Calculated properties

Q: What does rev-vdW-DF2 give for CH$_{2}$C(C)OH(ads) on Ir(100)?
A: The minimum adsorbate–surface C–Ir distance is 2.02 Å, the length of the longest C-C bond within the adsorbed species is 1.45 Å, the r(C–H) within the adsorbate is 1.09 Å, the r(C–O) within the adsorbate is 1.34 Å and the r(O–H) within the adsorbate is 0.99 Å.